Simulation summary

Crystal  Symmetry  Method  Average nearest-neighbor distance around Y (CN = 7) [angstrom]  Average nearest-neighbor distance around Lu (CN = 7) [angstrom]
monoclinic Y<sub>3</sub>LuCo<sub>4</sub>  Cm  DFT (r2SCAN)  2.941  2.917